{"formula": "the product complex of the gas-phase abstraction MoO2Br2 + CH3 → MoO2Br + CH3Br", "case": "doublet", "xc": "ωB97M-V//ωB97X-D3(BJ)", "remark": "not checked against measurements", "H − H(separated reactants) at 298 K [kJ mol⁻¹]": -32.1}
{"formula": "reactant complex for the gas-phase reaction of MoCl5 with Si(O)(OSiH3)2 to form Mo(OSiCl(OSiH3)2)Cl4", "case": "doublet; second reactant: a molecular model of a silanone, which is an Si=O; surface modeled: silica", "xc": "PBE0-D3(BJ)//ωB97X-D3(BJ)", "remark": "not checked against measurements", "H − H(separated reactants) at 298 K [kJ mol⁻¹]": -63.1}
{"formula": "reactant complex of the gas-phase abstraction Pt(MeCp)(CH3)3 + CH3 → Pt(cyclo[C(CH2)CHCHCHCH])(CH3)3 + CH4", "case": "doublet state", "xc": "r2SCAN-D4//ωB97X-D3(BJ)", "remark": "not checked against measurements", "H − H(separated reactants) at 298 K [kJ mol⁻¹]": -2.5}
{"formula": "product complex for the gas-phase abstraction reaction TiBr4 + SiCl3 → TiBr3 + SiBrCl3", "case": "doublet state", "xc": "ωB97M-V//ωB97X-D3(BJ)", "remark": "not checked against measurements", "H − H(separated reactants) at 298 K [kJ mol⁻¹]": -143.9}